Simulation summary

| Compound | Method | Result |
|---|---|---|
| single Sn atom adsorbed on a suspended 2H-WS2 monolayer | r2SCAN+rVV10 | charge state with the lowest formation energy at midgap EF 0.00 e |
| W substituting for Se in an isolated 2H-WSe2 monolayer biaxially stretched by 4% | dielectric-dependent range-separated hybrid r2SCAN | charge state with the lowest formation energy at midgap EF 0.00 e; most positive thermodynamically stable charge 1 e; most negative stable charge state -1 e |
| B on N's site beside a vacancy of N in free-standing monolayer h-BN | rev-vdW-DF2 | charge state with the lowest formation energy at midgap EF 0.00 e |
| Ru_Mo in free-standing monolayer 2H-MoS2 | dielectric-dependent range-separated hybrid r2SCAN | charge state with the lowest formation energy at midgap EF 0.00 e; most positive thermodynamically stable charge 2 e; most negative stable charge state -1 e |
| substitutional N on one Se site with an adjacent Se vacancy on the opposite side of free-standing monolayer 2H-MoSe2 | rev-vdW-DF2 | charge state with the lowest formation energy at midgap EF 0.00 e |